C2CrNb in R-3m by DFT-r2SCAN -> computed band gap 0.00 eV
Ga2MgO6Ti in P-1 by DFT-r2SCAN -> theoretical density 4.69 g/cm³, signed distance to the hull of all other phases (positive above) 30 meV per atom, energy of cohesion 5.55 eV per atom
AgS2Sc in C2 by DFT-r2SCAN -> K0 74 GPa
Ca2S4Sc in Cmmm by DFT-r2SCAN (remark: the magnetic order is undecided) -> magnetic moment 0.08 Bohr magnetons per atom